Simulation summary

Compound, Symmetry, System, Functional, Remark, Result
O6RbSbTe, "Imma, no. 74", "temperature: 300, mass of: Rb, mass: 2.0", "Boltzmann equation in r2SCAN, with Rb's mass set to 2", -, "mean lattice thermal conductivity at 300 K by the Boltzmann equation in r2SCAN, with one element's mass changed 7.34 W/(m K); lattice thermal conductivity in its best direction at 300 K by the Boltzmann equation in r2SCAN, with one element's mass changed 9.90 W/(m K); lattice thermal conductivity in its worst direction at 300 K by the Boltzmann equation in r2SCAN, with one element's mass changed 5.59 W/(m K); ratio of the best direction's lattice thermal conductivity to the worst's at 300 K by the Boltzmann equation in r2SCAN, with one element's mass changed 1.77; mean lattice thermal conductivity with one isotope of each element at 300 K by the Boltzmann equation in r2SCAN, with one element's mass changed 7.36 W/(m K); mean width of the phonons, as a share of their frequency, at 300 K by the Boltzmann equation in r2SCAN, with one element's mass changed 2.57 %"
TiSn3O8, Immm, -, "a calculation of effective masses (r2SCAN on HSE06's structure, without spin-orbit coupling)", -, "density-of-states mass of the electrons 1.45 mₑ; density-of-states mass of the holes 1.62 mₑ; mean hole mass 1.67 mₑ; electrons' least distance to the next band, among the states near their edge 0.45 eV; electron mass in the lightest direction 0.80 mₑ; electron mass in the heaviest direction 2.34 mₑ"
GaO3Ti, "P-3, no. 147", -, r2SCAN, -, density 4.10 g/cm³; energy above competing phases 36 meV/atom; cohesive energy 5.88 eV/atom
Ca2ScNbO6, P21/c, -, r2SCANh, -, volume 12.1 Å³/atom
NdScSe3, "Pnma, no. 62", -, r2SCAN+rVV10, 4f levels left out, computed band gap 0.35 eV
C5Ni2Sc4, "Pmm2, no. 25", -, r2SCAN, -, root-mean-square Fermi velocity 4.10 10⁵ m/s; plasma frequency along a 4.42 eV; plasma frequency along b 0.99 eV; plasma frequency along c 1.75 eV
NbW, Cmmm, -, r2SCAN, -, width of the hyperbolic range of photon energy 0.00 eV; chroma C* 2; lightness L* 80.7; redness a* 1; yellowness b* 2; least plasma energy over polarisations 8.02 eV
CaCu2O4, I41/a, "wavelength: 670, thickness: 2500, diameter: 30, bias: 5, gap: HSE06, bands: semilocal", AMSET (on r2SCAN's bands), -, mobility of electrons in the photodiode 18.1 cm²/(V s); mobility of holes in the photodiode 4.8 cm²/(V s)
Ba4O9Pt3, "P1, no. 1", -, r2SCAN0, -, volume 15.6 Å³/atom
As4Ba3Cu4, "C2/m, no. 12", -, "phonons alone in r2SCAN, at 300 K", -, "mean free path of electrons at 300 K in r2SCAN, with any correction for spin-orbit coupling 13.2 nm; phonon-limited resistivity at 300 K 48.94 μΩ cm"
Zr2Co2Zn, Immm, -, r2SCAN+rVV10, -, density 7.74 g/cm³; energy above competing phases 41 meV/atom; cohesive energy 5.00 eV/atom; states at Fermi level 0.58 per eV per atom
NbSnTi2, "Cmcm, no. 63", -, PBEsol, -, computed band gap 0.00 eV